When the reaction Al(CH3)3Cl* + TiCpCl2* → Ti(CH3)CpCl2* + Al(CH3)2Cl* on Al-terminated Al3Ti(110) is calculated with RPBE//rev-vdW-DF2 (remark: this method puts whole depositions too far uphill; an adsorbate has partly split), the reaction energy with each species adsorbed separately is 0.90 eV. When the reaction Mo(N(CH3)2)4* + H* → Mo(N(CH3)2)3* + HN(CH3)2* on Mo/N-terminated β-Mo2N(001) is calculated with optB88-vdW//rev-vdW-DF2 (remark: this method puts whole depositions too far uphill), the reaction energy with each species adsorbed separately is -1.51 eV. We ran r2SCAN+rVV10//rev-vdW-DF2 on NH* dissociation to H* and N* on the Ru(10-15) surface (remark: not checked against measurements) and found that its reaction energy with each species adsorbed separately is -0.35 eV. When the elementary step cyclo[C(CHC)CCHCHCH]* → cyclo[C(CHC)CCCHCH]* + H* on the Rh(211) surface is calculated with RPBE//rev-vdW-DF2 (remark: not checked against measurements), the reaction energy with each species adsorbed separately is 0.15 eV. We ran RPBE//rev-vdW-DF2 on the cyclo[C(CH2CH3)(SiI3)CHCHCHCH](a) → cyclo[C(CH2CH3)(SiI2)CHCHCHCH](a) + I(a) step on a CoSi2(111) slab with Si termination (remark: not checked against measurements) and found that its reaction energy with each species adsorbed separately is -0.47 eV. When the fragmentation of surface-bound Mo((CH3)3CN)2 into the adsorbates Mo((CH3)3CN) and (CH3)3CN on the molybdenum (111) face is calculated with rev-vdW-DF2 (remark: this method puts whole depositions too far uphill), the reaction energy with each species adsorbed separately is 0.70 eV. We ran optB88-vdW//r2SCAN+rVV10 on the reaction O-H* + MoOF4 → O-MoOF3* + HF on amorphous TiO2 with 4.1 OH per nm² (1.46 nm² cell) (remark: not checked against measurements; one patch of a glass that a learned potential made) and found that its reaction energy with the products still adsorbed, referenced to the separated reactants is -0.85 eV, its reaction energy including product desorption, relative to the separated reactants is -0.38 eV, its reaction energy from the separated reactants to the separated products, with the surface annealed is -0.43 eV and its desorption energy E_des of the gas-phase product is 0.47 eV. We ran ωB97M-V//r2SCAN+rVV10 on the reaction O-H* + (O)2SiH(NMe2)* → (O)3SiH* + HNMe2 (later ligand exchange; following O-H* + SiH(NMe2)3 → O-SiH(NMe2)2* + HNMe2 and then O-H* + O-SiH(NMe2)2* → (O)2SiH(NMe2)* + HNMe2; the grafted Si is bonded to two O of the surface) on amorphous SiO2 with 4.1 OH groups per square nanometer (lateral cell area of 1.45 nm²) (remark: not checked against measurements; may be largely strain; one patch of a glass that a learned potential made) and found that its energy change of reaction, final state = separated products is 1.77 eV, its reaction energy to the adsorbed products, before desorption is 0.19 eV and its desorption energy E_des (gaseous product) is 1.58 eV. When PF2(ads) → PF(ads) + F(ads) on Ni-terminated δ-Ni2Si(100) (axes b < a < c) is calculated with r2SCAN+rVV10//rev-vdW-DF2 (remark: not checked against measurements), the reaction energy with each species adsorbed separately is -0.14 eV. When the dissociation of adsorbed SiHF into adsorbed SiH and F on Si/Ti-terminated C54 TiSi2(131) (a < b < c setting) is calculated with RPBE//rev-vdW-DF2 (remark: not checked against measurements), the reaction energy with each species adsorbed separately is -0.64 eV. We ran rev-vdW-DF2//r2SCAN+rVV10 on the reaction O-H* + GaMe3 → O-GaMe2* + CH4 (first ligand exchange) on wurtzite-phase ZnO(0001) ALD starting surface with 5.6 bridging hydroxyls (OH) per nm² (lateral cell area of 1.08 nm²) (remark: not checked against measurements; the polar slab has an unscreened field) and found that its E_rxn (separated products vs. separated reactants) is -1.87 eV, its reaction energy ΔE, separated reactants → adsorbed products (before desorption) is -1.92 eV and its desorption energy E_des (gaseous product) is 0.05 eV. When the reaction Si-Si + HF → Si-F + H-Si of one molecule with one Si-Si bond in amorphous SiOₓ with x = 1.5 (modelled as Si44O66) (at one 2.34 Å bond picked as typical, with the attacked Si bonded to 2 O and 2 Si, and the leaving Si to 4 Si at angles of 96°, 97° and 104° to the bond) is calculated with r2SCAN on r2SCAN+rVV10 geometries (remark: the same calculation in r2SCAN+rVV10 missed its lab check on reaction energies; the glass is a bond-switching model), the energy change on reaction, starting from the free gas and the gas-free glass (negative when favoured) is -0.71 eV. When the reaction N-H* + MoO2Br2 → N-MoOBr2(OH)* on amorphous Si3N4 with 4.3 NH2 and 4.3 NH per nm² (1.16 nm² cell) is calculated with ωB97M-V//r2SCAN+rVV10 (remark: not checked against measurements; its edge-sharing tetrahedra may be unusually reactive; one patch of a glass that a learned potential made; the product is barely a minimum; the slab has a lower form), the reaction energy with the products still adsorbed, referenced to the separated reactants is -0.68 eV. We ran HSE06-D3(BJ)//r2SCAN+rVV10 on the reaction O-H* + HfCp(NMe2)3 → O-Hf(C5H5)(NMe2)2* + HNMe2 (HfCp(NMe2)3 = (cyclopentadienyl)tris(dimethylamido)hafnium) at a full inhibitor layer of pyrrole (bound by pyrrole + OH* → C4H4N* + H2O; 3.3 per nm²), less one molecule per cell, on amorphous HfO2 surface bearing 6.7 OH groups per nm² (slab cell with a surface area of 1.19 nm²) (remark: not checked against measurements; a spectator ligand has slipped on or left its metal; one patch of a glass that a learned potential made) and found that its reaction energy with the products still adsorbed, referenced to the separated reactants is -0.59 eV. We ran r2SCAN+rVV10 on the reaction In(CH3)3(g) + NH2* → NH(In(CH3)2)* + CH4(g) (exchange with a surface group; the two bonds swap partners) at a surface Al atom on otherwise clean AlN(10-10) surface (H on an adjacent N, 1.23 nm² surface cell) (remark: not checked against measurements; other bonds change too; the reference surface relaxed to a lower form; the surface rearranged as it relaxed) and found that its E_rxn (separated products vs. separated reactants) is -1.68 eV, its reaction energy ΔE, separated reactants → adsorbed products (before desorption) is -1.95 eV and its desorption energy E_des (gaseous product) is 0.27 eV. When Al(N(CH3)2)2(Me-amd)* → Al(N(CH3)2)2* + Me-amd* on the Al/Ni-terminated NiAl(110) surface (Me-amd: N,N'-dimethylacetamidinate) is calculated with RPBE//rev-vdW-DF2 (remark: this method puts whole depositions too far uphill), the reaction energy with each species adsorbed separately is -0.19 eV. When the Ta(CH3)3Cl2 + AlH3 → Ta(CH3)3Cl + AlH3Cl reaction with all species adsorbed on Al-terminated Al3Ta(110) is calculated with optB88-vdW//rev-vdW-DF2 (remark: this method puts whole depositions too far uphill; an adsorbed state has a lower form, perhaps behind a barrier), the reaction energy with each species adsorbed separately is -1.57 eV. We ran HSE06-D3(BJ)//r2SCAN+rVV10 on the reaction Cl* + H* → HCl(g) (recombinative desorption) at neighbouring atoms of two dimers in one row (Si-Cl and Si-H) on otherwise bare Si(001)-(2×1) with one Sn atom immediately beneath the site (lateral cell area of 2.36 nm²) (remark: not checked against measurements) and found that its energy change of reaction, final state = separated products is 2.53 eV. When the elementary step CH3CHNCH3* → CH3CNCH3* + H* on the Si-terminated (011) surface of MnP-type RhSi (axes b < a < c) is calculated with rev-vdW-DF2 (remark: not checked against measurements), the reaction energy with each species adsorbed separately is 0.00 eV. We ran rev-vdW-DF2//r2SCAN+rVV10 on the etch step (*Si)SiF3 → *SiF + SiF2(g) (SiF2 leaving; once the site has reacted with 2 HF) on Si(111) with every top Si atom bearing a single H (A = 1.15 nm² per surface cell) (remark: r2SCAN+rVV10 missed its lab check on desorption) and found that its reaction energy with the separated products as the final state is 1.75 eV and its desorption energy of the product molecule is 0.35 eV. When cleavage of a bond to Cl in SiCl3OCH(CH2N(CH3)2)(CH3)* forming SiCl2OCH(CH2N(CH3)2)(CH3)* and Cl* on NiSi(111) terminated by a mixed Ni/Si layer is calculated with RPBE//rev-vdW-DF2 (remark: not checked against measurements), the reaction energy with each species adsorbed separately is -0.82 eV. We ran rev-vdW-DF2 on cyclo[C(CH3)(SiH2)CHCHCHCH]* → MeCp* + SiH2* on Si-terminated PtSi(011) (b < a < c) (remark: not checked against measurements) and found that its reaction energy with each species adsorbed separately is 0.33 eV. We ran rev-vdW-DF2 on the reaction Mo((CH3)3CN)2(N(CH3)2)2* → Mo((CH3)3CN)2(N(CH3)2)* + N(CH3)2* on Si-terminated tetragonal MoSi2(112) (remark: this method puts whole depositions too far uphill) and found that its reaction energy with each species adsorbed separately is -1.50 eV. We ran rev-vdW-DF2 on the reaction Ta(HBr)(NH2)Br* → Ta(NH2)Br* + HBr* on N-terminated ε-TaN(10-11) (remark: this method puts whole depositions too far uphill) and found that its reaction energy with each species adsorbed separately is -0.45 eV.